[r2SCAN+D4] GeAsS in P-3m1: volume per atom = 21 A^3/atom
[PBE] Li7Al in Im-3m, No. 229: volume per atom = 18 A^3/atom
[r2SCAN] Na3SbF6 in C2/m, No. 12: volume per atom = 15 A^3/atom
[r2SCAN] Li2CaGe in F-43m, No. 216: volume per atom = 20 A^3/atom